Q: What does r²SCAN+rVV10 and r²SCAN give for Bi$_{2}$CaBa$_{2}$ in Cmc2$_{1}$, no. 36?
A: The single-crystal elastic constant C11 is 52.9 GPa, the single-crystal elastic constant C12 is 21.0 GPa, the single-crystal elastic constant C13 is 21.0 GPa, the single-crystal elastic constant C22 is 43.0 GPa, the single-crystal elastic constant C23 is 18.9 GPa and the single-crystal elastic constant C33 is 26.7 GPa.

Task: estimate the r2SCAN result for TiCr$_{3}$Mg$_{2}$S$_{8}$ in R-3m, no. 166 (at 600 K).
Answer: κ$_{L}$,a 6.2 W/m·K, lattice thermal conductivity along the b axis 6.2 W/m·K and lattice thermal conductivity κ$_{l}$ in the c direction 6.0 W/m·K

Task: estimate the r²SCAN+rVV10 result for K$_{2}$SeBr$_{6}$ in P4/mnc, no. 128 (remark: has imaginary modes).
Answer: maximum imaginary frequency in the phonon spectrum (given as negative) -15 1/cm, largest phonon frequency in the Brillouin zone 253 1/cm and highest zone-center longitudinal optical phonon frequency 252 1/cm

Q: What does HSE06 with spin–orbit coupling give for holes in the valence band of Bi$_{2}$Ba$_{2}$O$_{2}$S$_{3}$ in C2/m, no. 12?
A: The peak thermoelectric power factor per relaxation time at room temperature for a thermopower magnitude of 100 μV/K or more is 9.4 ×10¹⁰ W/(m K² s).

Q: What does r²SCAN+U give for erbium manganese oxide (ErMn$_{2}$O$_{5}$) in Pbam (300 K)?
A: The median mean free path Λ of thermal energy carriers is 84 nm, the median speed of heat-carrying phonons is 3.3 km/s and the median heat-carrier lifetime is 20 ps.

Q: What does r²SCAN with spin–orbit coupling give for electrons in Cu2CrS4 in I-42m (remark: The undoped crystal's own electrons and holes change the coefficient by 10 μV/K or more up to 10²⁰ per cm³ at 600 K and up to 10²⁰ at 900 K, and the second set's often at heavier doping and lower temperature too. Those values, of which some even have their sign reversed, hang on the gap, and on giving electrons and holes the same relaxation time. r2SCAN usually makes a gap too narrow. HSE06 gives these bands a gap of 1.15 eV)?
A: The S at carrier concentration 1e+18 cm⁻³ and T = 300 K is -583 uV/K, the S at carrier concentration 1e+19 cm⁻³ and T = 300 K is -397 uV/K, the S at carrier concentration 1e+20 cm⁻³ and T = 300 K is -218 uV/K and the S at carrier concentration 1e+21 cm⁻³ and T = 300 K is -116 uV/K.

Task: estimate the r²SCAN with spin–orbit coupling result for free carriers (electrons) in NiSi$_{64}$ in P-43m, no. 215 (remark: The undoped crystal's own electrons and holes change the coefficient by 10 μV/K or more up to 10¹⁸ per cm³ at 600 K and up to 10¹⁹ at 900 K, and the second set's often at heavier doping and lower temperature too. Those values hang on the gap, and on giving electrons and holes the same relaxation time. HSE06 gives these bands a gap of 0.98 eV).
Answer: S at carrier concentration 1e+18 cm⁻³ and T = 300 K -366 uV/K, S at carrier concentration 1e+19 cm⁻³ and T = 300 K -195 uV/K, S at carrier concentration 1e+20 cm⁻³ and T = 300 K -106 uV/K and S at carrier concentration 1e+21 cm⁻³ and T = 300 K -39 uV/K

Q: What does r²SCAN with spin–orbit coupling give for ScCuCaTe$_{2}$Se in Cmcm, no. 63 (remark: The undoped crystal's own electrons and holes change the coefficient by 10 μV/K or more up to 10¹⁸ per cm³ at 600 K and up to 10¹⁹ at 900 K, and the second set's often at heavier doping and lower temperature too. Those values hang on the gap, and on giving electrons and holes the same relaxation time. r2SCAN usually makes a gap too narrow. HSE06 gives these bands a gap of 0.84 eV)?
A: The Seebeck tensor component S$_{cc}$ at room temperature without doping is 222 uV/K, the Seebeck tensor component S$_{cc}$ at 600 K without doping is 105 uV/K and the Seebeck tensor component S$_{cc}$ at 900 K without doping is 90 uV/K.